Computed values

SevenNet-0 (machine-learned potential) gives CrSi2-type Al2W (remark: doubtful: the cell is unstable against strain in DFT) an elastic modulus C44 of 11.03 GPa, a Poisson's ratio νH in the Hill approximation of 0.418, a vL (polycrystal) of 4.679 km s⁻¹, a transverse sound velocity vt of the polycrystalline aggregate of 1.759 km s⁻¹ and a θD from elastic constants of 238.4 K.
PET-OMAD-S+D3(BJ) (machine-learned potential) predicts that ordered In0.5Ga0.5S [P-6m2] has an elastic modulus C44 of 8.61 GPa and a Poisson's ratio νH in the Hill approximation of 0.303.
PET-OMat-S (machine-learned potential) gives Zr2Nb2MoC5 [R-3m] an elastic modulus C44 of 183.8 GPa, a Poisson's ratio νH in the Hill approximation of 0.248, a vL (polycrystal) of 7.977 km s⁻¹, a transverse sound velocity vt of the polycrystalline aggregate of 4.615 km s⁻¹ and a θD from elastic constants of 669.5 K.
As measured, Ir (Fm-3m) has a C44 of 256 GPa (fcc, 298 K), a Poisson's ratio of 0.26 (fcc, 293 K), a longitudinal speed of sound of 5.38 km/s (298 K), a transverse speed of sound of 3050 m/s (fcc) and a Debye temperature of 420 K (cubic). DFT (PBEsol) gives fcc Ir [Fm-3m] an elastic modulus C44 of 285.6 GPa, a Poisson's ratio νH in the Hill approximation of 0.240, a vL (polycrystal) of 5.600 km s⁻¹, a transverse sound velocity vt of the polycrystalline aggregate of 3.276 km s⁻¹ and a θD from elastic constants of 448.3 K.